DFT results

formula; space group; system; theory; remark; result
amorphous SiO2 with 4.1 OH/nm²; -; "band of the bend of OH bonded to Si (mixed with the motion of the slab's own bonds; the higher in wavenumber of 2 such; one mode per cell) at the reacting site before the step O-H* + Si2Cl6 → O-Si(SiCl3)Cl2* + HCl (SiCl3 = trichlorosilyl), cell covering 1.5 square nanometres"; r2SCAN+rVV10; "not checked against measurements; one small patch, and a learned potential made the glass; less sure, as it couples to atoms that were held"; surface-normal component of the infrared intensity per cell 79 km/mol
wurtzite AlN; P63mc; Mo on Al's site, net spin 2 μB at charge +1 and 1 μB at charge 0; r²SCAN; "the spin is unsure; from an extrapolated curve; such barriers missed their lab check, and real ones can be far lower"; height of the crossing point above the initial-state minimum in the configuration coordinate diagram, electron capture at q = +1 0.30 eV